With PBEsol ΔSCF on r2SCAN geometries, we obtain for a pair made of Hf-site Al and an interstitial Cu atom in m-HfO2 (charge -2, atom: Cu with 3 O at 1.93 to 2.51 Å, 1 Al at 2.56 Å and 3 Hf at 2.56 to 2.75 Å, part of the defect) (remark: such values missed their lab check, which had only other elements) a Cu 2p binding energy minus that of copper substituting for hafnium in charge state -3 of 1.76 eV.

With PBEsol ΔSCF on r2SCAN geometries, we obtain for a pair made of Si-site B and an interstitial Cu atom in quartz (SiO2) (P3_221) (charge 0, atom: Cu with 4 O at 2.00 to 2.41 Å and 1 B at 2.59 Å, part of the defect) (remark: such values missed their lab check, which had only other elements) a Cu 2p XPS chemical shift vs. interstitial Cu (q = +1) of -1.57 eV.

Calculations on a pair made of Cu-site Zn and an interstitial H atom in Cu2O (Pn-3m) (charge 0, atom: Cu with 2 O at 1.88 to 1.90 Å and 1 H at 1.94 Å, 1.9 Å from the defect) with PBEsol ΔSCF on r2SCAN geometries (remark: such values missed their lab check, which had only other elements) yield a Cu 2p core-level shift (CLS) referenced to the ideal bulk crystal of -0.33 eV.